B2GP-PLYP-D3(BJ)//ωB97X-D3(BJ) gives the gas-phase dissociative electron attachment e⁻ + LaCl2(NHMe) → LaCl(NHMe)⁻ + Cl (remark: not checked against measurements) a thermodynamic threshold (T = 0 K) of 4.45 eV.

B2GP-PLYP-D3(BJ)//ωB97X-D3(BJ) predicts that the gas-phase dissociative ionization e⁻ + 1,4-C6H4(NH2)2 → C6H6N (SMILES Nc1cc[c]cc1) + NH2⁺ + 2 e⁻ (parent molecule: 1,4-diaminobenzene) (remark: this method's mean absolute error is over its lab check's limit) has a thermodynamic threshold (T = 0 K) of 15.48 eV.